Calculated properties

the protonolysis reaction W(OH)3Cl2(g) + H2O(g) → W(OH)4Cl(g) + HCl(g) was studied in ωB97X-D3(BJ) (remark: a structure keeps a stray imaginary mode), where its ΔS‡ (298 K, 1 bar, doublet path, vs. separated reactants) equals -149.4 J/(mol K) and its zero-point energy of the doublet transition state relative to the separated reactants equals -6.0 kJ mol⁻¹.
Within ωB97X-D3(BJ), the gas-phase abstraction Ru(cymene)(tmm) + F → Ru(cyclo[C(CH(CH3)2)CHCHC(CH2)CHCH])(tmm) + HF (cymene: p-cymene, tmm: trimethylenemethane) is found to have a ΔS‡ (298 K, 1 bar, doublet path, vs. separated reactants) of -137.7 J/(mol K) and a zero-point energy of the doublet transition state relative to the separated reactants of -8.9 kJ mol⁻¹.
the protonolysis reaction PtClF(CO)2(g) + HF(g) → PtF2(CO)2(g) + HCl(g) was studied in ωB97X-D3(BJ), where its entropy change from separated reactants to the transition state on the singlet potential energy surface at 298 K and 1 bar equals -142.9 J/(mol K) and its ZPE contribution to ΔH‡ relative to the separated reactants on the singlet surface equals -1.6 kJ mol⁻¹.
Within ωB97X-D3(BJ) (ωB97X-V for some structures), the gas-phase protolysis Ru(CH3)Cp(CO)2 + HCl → Ru(CH3)Cl(CO)2 + CpH is found to have an entropy change from separated reactants to the transition state on the singlet potential energy surface at 298 K and 1 bar of -130.1 J/(mol K) and a ZPE contribution to ΔH‡ relative to the separated reactants on the singlet surface of -2.2 kJ mol⁻¹.
the protonolysis reaction SiBr4(g) + CH3SH(g) → SiBr3SCH3(g) + HBr(g) was studied in ωB97X-D3(BJ), where its entropy change from separated reactants to the transition state on the singlet potential energy surface at 298 K and 1 bar equals -159.0 J/(mol K) and its ZPE contribution to ΔH‡ relative to the separated reactants on the singlet surface equals -1.2 kJ mol⁻¹.
the gas-phase formation of GeH2(CH3)2 and AlH(CH3)2 from GeH3CH3 and Al(CH3)3 via ligand exchange was studied in ωB97X-D3(BJ), where its entropy change from separated reactants to the transition state on the singlet potential energy surface at 298 K and 1 bar equals -171.8 J/(mol K) and its ZPE contribution to ΔH‡ relative to the separated reactants on the singlet surface equals 10.0 kJ mol⁻¹.
Within ωB97X-D3(BJ), the gas-phase formation of TiH(CH3)Cl2 and SiHCl3 from Ti(CH3)Cl3 and SiH2Cl2 via ligand exchange is found to have an entropy change from separated reactants to the transition state on the singlet potential energy surface at 298 K and 1 bar of -168.9 J/(mol K) and a ZPE contribution to ΔH‡ relative to the separated reactants on the singlet surface of 1.3 kJ mol⁻¹.
the gas-phase formation of WH(CH3)5 and CH3SiH2SiH3 from W(CH3)6 and Si2H6 via ligand exchange was studied in ωB97X-D3(BJ), where its entropy change from separated reactants to the transition state on the singlet potential energy surface at 298 K and 1 bar equals -198.1 J/(mol K) and its ZPE contribution to ΔH‡ relative to the separated reactants on the singlet surface equals 16.8 kJ mol⁻¹.
Within ωB97X-D3(BJ), the abstraction Al(CH3)2Cl(g) + Br(g) → Al(CH2)(CH3)Cl(g) + HBr(g) is found to have a ΔS‡ (298 K, 1 bar, doublet path, vs. separated reactants) of -113.2 J/(mol K) and a zero-point energy of the doublet transition state relative to the separated reactants of -14.8 kJ mol⁻¹.
Within ωB97X-D3(BJ), the protonolysis reaction SiHCl2CH3(g) + HCl(g) → SiHCl3(g) + CH4(g) is found to have an entropy change from separated reactants to the transition state on the singlet potential energy surface at 298 K and 1 bar of -147.9 J/(mol K) and a ZPE contribution to ΔH‡ relative to the separated reactants on the singlet surface of 3.4 kJ mol⁻¹.
Within ωB97X-D3(BJ) (ωB97X-V for some structures), the gas-phase oxidative addition Ru(PhEt) + H2S → RuH(PhEt)(SH) (PhEt: ethylbenzene) (remark: spin-contaminated) is found to have an entropy change from separated reactants to the transition state on the singlet potential energy surface at 298 K and 1 bar of -144.7 J/(mol K) and a ZPE contribution to ΔH‡ relative to the separated reactants on the singlet surface of 3.6 kJ mol⁻¹.
Within ωB97X-D3(BJ), the protonolysis reaction SiHFI2(g) + HF(g) → SiF2I2(g) + H2(g) is found to have an entropy change from separated reactants to the transition state on the singlet potential energy surface at 298 K and 1 bar of -145.6 J/(mol K) and a ZPE contribution to ΔH‡ relative to the separated reactants on the singlet surface of -1.7 kJ mol⁻¹.
the gas-phase protolysis InCp + HBr → InBr + CpH was studied in ωB97X-D3(BJ), where its entropy change from separated reactants to the transition state on the singlet potential energy surface at 298 K and 1 bar equals -126.3 J/(mol K) and its ZPE contribution to ΔH‡ relative to the separated reactants on the singlet surface equals -3.6 kJ mol⁻¹.
Within ωB97X-D3(BJ), the gas-phase ligand-exchange reaction Nb(CH3)3Cl2 + SiH3N(CH3)2 → Nb(N(CH3)2)(CH3)3Cl + SiH3Cl is found to have an entropy change from separated reactants to the transition state on the singlet potential energy surface at 298 K and 1 bar of -218.0 J/(mol K) and a ZPE contribution to ΔH‡ relative to the separated reactants on the singlet surface of 12.9 kJ mol⁻¹.
the gas-phase protolysis BH(CH3)2 + H2 → BH2CH3 + CH4 was studied in ωB97X-D3(BJ), where its entropy change from separated reactants to the transition state on the singlet potential energy surface at 298 K and 1 bar equals -128.4 J/(mol K) and its ZPE contribution to ΔH‡ relative to the separated reactants on the singlet surface equals 24.5 kJ mol⁻¹.
Within ωB97X-D3(BJ), the gas-phase oxidative addition Pt(CH3)2(cod) + H2S → PtH(CH3)2(cod)(SH) (cod: 1,5-cyclooctadiene) is found to have an entropy change from separated reactants to the transition state on the singlet potential energy surface at 298 K and 1 bar of -152.1 J/(mol K) and a ZPE contribution to ΔH‡ relative to the separated reactants on the singlet surface of 4.3 kJ mol⁻¹.